Calculated properties

compound & space group & system & method & remark & result \\
\hline
GaRh$_2$Ba$_2$ & R$\bar{3}$m & - & MVS & - & electronic density of states near the Fermi level (within about 0.2 eV) 0.496 states/eV per atom \\
BiNiIn$_2$AgSb & C2 & at 4 GPa & GGA-PBEsol & - & electronic density of states near the Fermi level (within about 0.2 eV) 0.454 states/eV per atom \\
EuC$_2$ & I4/mmm & +1% biaxial strain in the (001) plane & GGA-PBEsol & doubtful: the average over energy may be far from the value at the Fermi level itself, and can even change the other way & electronic density of states near the Fermi level (within about 0.2 eV) 2.306 states/eV per atom; average Fermi velocity 0.657 10⁵ m/s; spin polarization near the Fermi level 94.63 % \\
Au2NiIn & I-4m2 & - & HSE06 hybrid DFT & - & electronic density of states near the Fermi level (within about 0.2 eV) 0.334 states/eV per atom; average Fermi velocity 9.050 10⁵ m/s \\
GaNbSc & P4/nmm & - & rev-vdW-DF2 & doubtful: the cell isn't fully relaxed & electronic density of states near the Fermi level (within about 0.2 eV) 0.596 states/eV per atom \\
Ta$_4$GeSiN$_2$ & P$\bar{6}$m2 & on the lattice of V4GeSiN2 & N12 & - & electronic density of states near the Fermi level (within about 0.2 eV) 0.480 states/eV per atom \\
WHf$_2$Sb & P4/mmm & - & HSE12s & - & electronic density of states near the Fermi level (within about 0.2 eV) 0.647 states/eV per atom; average Fermi velocity 4.191 10⁵ m/s \\
ZrNi5As & P4/mmm & on the lattice of ZrPd5As & r2SCAN meta-GGA & - & electronic density of states near the Fermi level (within about 0.2 eV) 0.588 states/eV per atom \\
HfCu2Al & Fm-3m & on the lattice of TiCu2Al & optB88-vdW & - & electronic density of states near the Fermi level (within about 0.2 eV) 0.282 states/eV per atom; average Fermi velocity 7.993 10⁵ m/s \\
K2TiRuC6 & Fm-3m & on the lattice of K2TiRuO6 & GGA-PBEsol & - & electronic density of states near the Fermi level (within about 0.2 eV) 0.433 states/eV per atom \\
PdNb$_2$ & I4/mcm & on the lattice of Nb2Ni & rMS-RPBEl & - & electronic density of states near the Fermi level (within about 0.2 eV) 0.998 states/eV per atom \\
Ga$_6$PdLa & P4/mmm & - & HSEsol & doubtful & electronic density of states near the Fermi level (within about 0.2 eV) 0.249 states/eV per atom \\
PbCoRuO$_6$ & P312 & - & GGA-PBEsol & - & electronic density of states near the Fermi level (within about 0.2 eV) 0.410 states/eV per atom; spin polarization near the Fermi level 44.20 %; Voigt–Reuss–Hill shear modulus 51.34 GPa; isotropic Young's modulus in the Voigt–Reuss–Hill (VRH) scheme 129.3 GPa; C$_{11}$ 236.7 GPa; C$_{12}$ 107.8 GPa \\
SnInCu & P2$_1$/m & - & optB86b-vdW & - & electronic density of states near the Fermi level (within about 0.2 eV) 0.310 states/eV per atom \\
Zr2S & P63/mmc & -1.5% uniaxial strain along [0001] & HSE06 hybrid DFT & - & electronic density of states near the Fermi level (within about 0.2 eV) 0.297 states/eV per atom; total energy per atom referenced to zero strain 3.442 meV/atom; uniaxial stress (tension positive) -3.643 GPa \\
Ba4PtP & P2/m & - & rSCAN & - & electronic density of states near the Fermi level (within about 0.2 eV) 0.636 states/eV per atom \\
Pt$_3$CaB & P$\bar{6}$m2 & - & HSE06 hybrid DFT & - & electronic density of states near the Fermi level (within about 0.2 eV) 0.113 states/eV per atom \\
In2Al2N3As & Pm & -3% biaxial strain in the (001) plane & BLYP & - & electronic density of states near the Fermi level (within about 0.2 eV) 0.209 states/eV per atom; total energy per atom referenced to zero strain 16.08 meV/atom; mean in-plane stress (negative in compression) -5.170 GPa \\
Sc$_2$InYTe$_2$ & P4mm & +1.6% biaxial strain in the (001) plane & HSE06 hybrid DFT & - & electronic density of states near the Fermi level (within about 0.2 eV) 0.542 states/eV per atom \\
Mo$_2$Nb$_2$TiN$_5$ & P3m1 & - & DFT-LDA & - & electronic density of states near the Fermi level (within about 0.2 eV) 0.406 states/eV per atom \\
Mo$_2$Ti$_3$ & R$\bar{3}$m & - & GGA-PBEsol & - & electronic density of states near the Fermi level (within about 0.2 eV) 1.269 states/eV per atom; Voigt–Reuss–Hill shear modulus 57.65 GPa; isotropic Young's modulus in the Voigt–Reuss–Hill (VRH) scheme 154.8 GPa; C$_{11}$ 241.8 GPa; C$_{12}$ 142.4 GPa; C$_{13}$ 110.0 GPa \\
VRu2Zn & Fm-3m & at 10 GPa & DFT-LDA & - & electronic density of states near the Fermi level (within about 0.2 eV) 0.898 states/eV per atom; average Fermi velocity 3.326 10⁵ m/s \\
SnZrS$_2$Se$_2$ & Pm & at 6 GPa & DFT-LDA & - & electronic density of states near the Fermi level (within about 0.2 eV) 0.201 states/eV per atom \\
tetragonal YC2 & I4/mmm & +2% uniaxial strain along [110] & HISS & - & electronic density of states near the Fermi level (within about 0.2 eV) 0.217 states/eV per atom; average Fermi velocity 10.71 10⁵ m/s; total energy per atom referenced to zero strain 3.377 meV/atom; uniaxial stress (tension positive) 3.765 GPa \\